First-principles data

1. rhodium aluminide (space group Pm-3m, cubic), random distribution of W on the Rh sublattice, 6.1 per 100 lattice sites, or 12% of the Rh sites: PBEsol shortest distance from W to the nearest W 2.46 Å, shortest distance from W to the nearest Rh 2.96 Å, shortest distance from W to the nearest Al 2.52 Å, shortest distance from Rh to the nearest Rh 2.90 Å, shortest distance from Rh to the nearest Al 2.42 Å, shortest distance from Al to the nearest Al 2.75 Å